PET-MAD-S 1.6 (machine-learned potential) gives trigonal TiTa5Al2C4 [P3m1, #156] a bulk modulus of 166 GPa.

LDA (VWN) predicts that trigonal ordered WS0.5Se1.5 [P-3m1, #164] (P-3m1 ordered phase, 20% dissimilar pairs) (remark: doubtful: it includes the strain energy of another functional's geometry) has a total energy with respect to the P3m1-ordered phase of 0.931 meV per atom.

LDA+U predicts that H2CoO2 [P-3m1] (-1% biaxial strain in the (0001) plane) has a total magnetic moment per atom of 0.60 Bohr magnetons per atom.

r²SCAN predicts that Sn2SSe3 [P3m1] (+1% biaxial strain in the (0001) plane) has a computed lowest direct bandgap of 1.113 eV.

PBE predicts that Cu has a density of 8.810 g/cm3, a ⟨d_NN⟩ of 2.568 Å, a lattice constant a of 3.632 Å and a mean distance d_avg of the 12 nearest atoms from the Cu site of 2.568 Å. In the lab, it shows a density of 8.9 g/cm³ (fcc, 298 K) and a = 3.61 Å (fcc, 298 K).

CHGNet 0.3.0 (machine-learned potential) gives tetragonal PrCuAl3 [I4mm, #107] a volume per atom of 19.4 Å^3/atom.

LDA gives Pt2Ni3 [I4/mmm] an electronic DOS in a window of about ±0.2 eV centered on the Fermi energy of 1.778 states/eV per atom, a spin polarisation of the electronic states near the Fermi level of -54.17 % and a largest atomic spin magnetic moment of 0.701 μ_B.

PET-OMAD-S (machine-learned potential) predicts that rhombohedral Pb9Si [R3m, #160] has a formation enthalpy of 0.32 eV atom⁻¹.

PBE gives a sheet of BiSbS3 (+0.8% biaxial strain in its plane) (remark: doubtful) a CBM depth below vacuum of 5.44 eV.

r²SCAN predicts that TaPbSe2 [P-6m2] (-3% uniaxial strain along [11-20], other dimensions held) has an electronic DOS in a window of about ±0.2 eV centered on the Fermi energy of 0.389 states/eV per atom, a mean magnitude of the group velocity on the Fermi surface of 5.465 10⁵ m/s and a uniaxial stress σ (positive in tension) of -4.425 GPa.

PBE+D3(BJ) gives monoclinic ordered Hf0.5Ti0.5S2 [P2/m, #10] (4 GPa) a lattice constant a of 5.383 Å, a unit-cell edge length b of 3.434 Å, a unit-cell edge length c of 5.939 Å, a density of 5.364 g/cm3, a ⟨d_NN⟩ of 2.427 Å and a minimum first-shell distance around Ti of 2.412 Å.

r²SCAN predicts that tetragonal VNbC2 [P4/mmm, #123] has a density of 6.814 g/cm3 and a ⟨d_NN⟩ of 2.165 Å.

LDA predicts that trigonal ordered Cd0.5Mg0.5S0.5Se0.5 [P3m1, #156] (under uniaxial strain of +1% in the [1-100] direction) has a CBM effective mass of 0.15 m0.

PBE+D3(BJ) gives rhombohedral ordered In0.5Ga0.5S [R3m, #160] a formation enthalpy of -0.62 eV atom⁻¹.

PBEsol gives trigonal Y2Al5BN8 [P3m1, #156] a CBM effective mass of 0.34 m0.

PET-MAD-S 1.6 (machine-learned potential) gives monoclinic ordered Ta0.5Nb0.5C [C2/m, #12] (C2/m atomic arrangement) an isotropic aggregate V_S of 3.453 km s⁻¹ and a Debye temperature from elastic constants of 510.9 K.